Crystal; Case; Theory; Remark; log10 of the first-order rate constant for reaction of the adsorbed species, in s⁻¹, at 250 °C
(101)-oriented α-cristobalite SiO2 with surface Si–H species at an areal density of 4.9 nm⁻²; reaction aniline → NHPh* + H* (by N-H scission, opening one of the surface's Si-O bonds), 1.63 nm² cell, gas at 10 Pa; transition-state theory on optB88-vdW//r2SCAN+rVV10; "r2SCAN+rVV10 missed its lab check on sticking probabilities; with estimated vibrations"; -6.4
β-Si3N4(0001) with mixed OH/NH termination (6.0 and 6.0 groups per nm², respectively); "reaction O-[C4H12NSi]* + Hf(NMe2)4 → O-Hf(NMe2)3* + [C4H12NSi]NMe2 (Hf(NMe2)4 = tetrakis(dimethylamido)hafnium) at a full inhibitor layer of bis(dimethylamino)dimethylsilane (bound by SiMe2(NMe2)2 + H* → SiC4H12N* + C2H7N; 2.0 per nm²), less one molecule per cell,, 1.50 nm² cell, gas at 10 Pa"; transition-state theory on HSE06-D3(BJ)//r2SCAN+rVV10; "not checked against measurements; a structure isn't fully relaxed; an upper limit; from a constrained structure, not a true saddle; the slab has a lower form; the true top may be higher; with estimated vibrations"; -7.7
amorphous Al2O3 with 7.2 OH per nm²; "reaction Mo(CO)6 → Mo(CO)5* + CO at a full inhibitor layer of hexafluoroacetylacetone (enol) (bound by Hhfac + OH* → C5HO2F6* + H2O; 2.7 per nm²), 1.11 nm² cell, gas at 10 Pa"; transition-state theory on optB88-vdW//r2SCAN+rVV10; "not checked against measurements; from a constrained structure, not a true saddle; one patch of a glass that a learned potential made; the slab has a lower form; with estimated vibrations"; -55.6
amorphous HfO2 with 6.7 OH/nm²; "reaction [C4H9S]* + HfCl4 → Cl* + [C4H9S]HfCl3 at a full inhibitor layer of butanethiol (bound by BuSH + OH* → C4H9S* + H2O; 3.3 per nm²), 1.19 nm² cell, gas at 10 Pa"; transition-state theory on ωB97M-V//r2SCAN+rVV10; "not checked against measurements; from a constrained structure, not a true saddle; one patch of a glass that a learned potential made; the products lie above the transition state; with estimated vibrations"; 1.7
bare W(110); "reaction Hf(OiPr)4 → C12H27HfO4* + H* (by C-H scission; Hf(OiPr)4 = tetraisopropoxohafnium) at a full inhibitor layer of aniline (bound by aniline → C6H6N* + ½ H2; 2.0 per nm²), 1.48 nm² cell, gas at 10 Pa"; transition-state theory on rev-vdW-DF2//r2SCAN+rVV10; "not checked against measurements; with estimated vibrations"; -0.4
clean TiN(100); "reaction Ta(NMe2)5 → C10H29N5Ta* + H* (by C-H scission, with the H going to the surface's N; Ta(NMe2)5 = pentakis(dimethylamido)tantalum), 1.16 nm² cell, gas at 10 Pa"; transition-state theory on rev-vdW-DF2//r2SCAN+rVV10; "this method missed its lab check on sticking probabilities; crowded by its periodic images; with estimated vibrations"; 5.9